Computed values

An O atom (bonded to 2 Ga and 1 Zn at 1.84 to 2.02 Å) in amorphous InGaZnO4 of low density (5.24 g/cm³) (defect-free, quenched sample 7) was studied in DFT (r2SCAN) (remark: such values missed their lab check; a learned potential made the glass), where its ¹⁷O quadrupolar coupling constant C_Q equals 5.33 MHz and its electric field gradient asymmetry parameter equals 0.41.